Simulation summary

Crystal & System & Functional & Bader charge of Li [e] & Hirshfeld moment of Li [μB] & Net spin moment [μB] & Shortest Li-S distance [Å] & Shortest Li-Mo distance [Å] \\
\hline
lone Li atom on unsupported monolayer 1H-MoS$_2$ with one S vacancy on the upper face, under 4% in-plane biaxial tension & landing site for approach from below & r2SCAN+rVV10 & 0.91 & 0.00 & 1 & 2.40 & 2.92 \\